crystal	space group	functional	intrinsic resistivity at 300 K [μΩ·cm]	experimental value
LiCuSb	F-43m, #216	DFT (r2SCAN)	8.2	-
Ta4N5	I4/m, #87	DFT (r2SCAN)	77.7	-
La3GaCl3	Pm-3m, #221	DFT-PBEsol	28.3	-
YbPd2Ge2	I4/mmm, #139	DFT-PBEsol	30.1	-
rock-salt yttrium monoselenide	-	DFT-PBEsol	28.3	-
DyIr3B2	P6/mmm	DFT (r2SCAN)	50.5	-
PtAu	R-3m, #166	DFT-PBEsol	3.9	Au0.5Pt0.5 (alloy): resistivity 43.5 μΩ cm (quenched single-phase solid solution, approximate maximum near 50% Au)
CsRh2As2	I4/mmm, #139	DFT-PBEsol	22.3	-
Y3As2Te	P-3m1, #164	DFT-PBEsol	18.8	-
Ta3Sb	Pm-3n	DFT (r2SCAN)	63.5	-
Pt4Be3	P4/mmm	DFT-PBEsol	3.3	-
Ni7Cu2Be3Si2	R-3m, #166	DFT-PBEsol	16.5	-
PtCu	P6_3/mmc, #194	DFT-PBEsol	3.9	-
K5Li5Sb2	P-3m1	DFT-PBEsol	16.5	-
LaRhH3	Pm-3m, #221	DFT-PBEsol	15.4	-
Y2Ga2AlSi	P-6m2	DFT (r2SCAN)	19.8	-
AcAgBi2	P4/nmm, #129	DFT (r2SCAN)	38.5	-
Zr4C3N	Pm-3m, #221	DFT-PBEsol	16.7	-
Pt2InSb	Pmma, #51	DFT (r2SCAN)	12.2	-
Ta2MoTc	Fm-3m	DFT (r2SCAN)	5.4	-
LaInSn2	P4/mmm, #123	DFT (r2SCAN)	19.7	-
KPd3Bi4	P-3m1	DFT-PBEsol	33.8	-
ScAlGe	I4/mmm	DFT-PBEsol	25.3	-
ScZrP2	P4/mmm, #123	DFT (r2SCAN)	18.7	-
ThZrB4	P6/mmm, #191	DFT (r2SCAN)	8.2	-
YScAl2	Fm-3m	DFT-PBEsol	27.9	-
K2Cd2SnSb	P4mm, #99	DFT (r2SCAN)	30.3	-
ThB2	P6/mmm	DFT (r2SCAN)	14.0	-
strontium monohydride	P4/nmm, #129	DFT (r2SCAN)	12.6	-
PrPd2Al3	P6/mmm	DFT (r2SCAN)	15.5	-
PtCuZn	Cmmm, #65	DFT-PBEsol	5.4	-
Th2IrN2	I4/mmm	DFT-PBEsol	12.9	-